Simulation summary

MACE-MPA-0 (machine-learned potential) run on Si2O3 (silicon sesquioxide) (P21/c) finished: average volume per atom = 13.1 Å3/atom